Formula; Space group; Case; experimental value; Method; Remark; Average electron effective mass [m_e]
Br2Cl3F3; Cm; +2.25% biaxial strain parallel to (001); -; PBE+D3(BJ); doubtful; 1.68
ordered Mg0.5Zn0.5Al2O4; F-43m; P = 20 GPa; -; LDA; -; 0.40
Sc3BN4; P21/m; -; -; r2SCAN; -; 0.53
potassium bismuth titanium oxide KBiTi2O6; Fm-3m; P = 6 GPa; -; GLLB-SC; -; 0.37
Cd4SbB3O10; Cm; -3% biaxial strain parallel to (010); -; PBE; -; 1.00
Na2GeO3 (sodium metagermanate); Cmc21; P = 20 GPa; -; LDA; -; 0.40
ordered Ga0.5Al0.5As0.5Sb0.5; R3m; -; -; PW91; doubtful: the gap is so narrow that the bands may be inverted; 0.05
lanthanum lutetium aluminum oxide LaLuAl2O6; I-42m; -; -; PBE; -; 0.75
ordered W0.75Mo0.25Te2; P-6m2; -; -; PBEsol; -; 0.48
strontium gallium arsenide SrGa2As2; P21/c; -1% biaxial strain parallel to (001); -; TASK; -; 0.38
Ga3B2P5; R3m; -; -; LDA; -; 0.34
beta-trisilicon tetranitride; -; +3% (11-20) biaxial strain, out-of-plane dimension fixed; Si3N4 (amorphous): electron mass 0.5 m_e (film, approximate value); LDA; -; 0.49